Simulation summary

nitrogen on oxygen's site with extra hydrogen near the interface of amorphous SiO2 on amorphous InGaZnO4, model 2, 1.8 Å deep in a-SiO2, measured from interface 1
functional: HSE
remark: one site in one model; the passivant doesn't stay bonded at the defect; this method missed its lab check
isotropic N-14 hyperfine coupling of the atom with the most spin (charge state +3): 35.8 MHz

Ga vacancy near the interface of Al2O3 on GaN(0001), 6.1 Å into GaN from interface 1, Ga-face GaN (0001) / Al2O3, 4-fold N coordination
functional: HSE
remark: one site in one model; the defect moves or rebonds away from this site; this method missed its lab check
isotropic N-14 hyperfine coupling of the atom with the most spin (charge state +2): 66.4 MHz